First-principles data

Formula & Space group & Case & Method & Length of the most stretched Si–C bond at 10% compressive strain [Å] & Length of the most stretched Si–C bond at 12% compressive strain [Å] & Length of the most stretched Si–C bond at 14% compressive strain [Å] & Length of the most stretched Si–C bond at 16% compressive strain [Å] & Length of the most stretched Si–C bond at 18% compressive strain [Å] & Length of the most stretched Si–C bond at 20% compressive strain [Å] \\
\hline
SiC (silicon carbide) & F$\bar{4}$3m & compression ∥ [100], all other σ$_{ij}$ = 0 & r2SCAN & 1.865 & 1.863 & 1.862 & 1.861 & 1.861 & 1.861 \\